Computed values

compound; symmetry; case; theory; boron-11 quadrupole coupling constant (QCC) [MHz]; spin-up minus spin-down electron count in the atom's Voronoi cell [electrons]
BN; F-43m; Be on B's site next to a vacancy of N, charge +1, spin 1/2, about C3v symmetry, nucleus: B with 4 N at 1.55 to 1.60 Å, 2.4 Å from the atom with the most spin, mean of 6 alike; r2SCAN on HSE06 geometries; 0.63; 0.007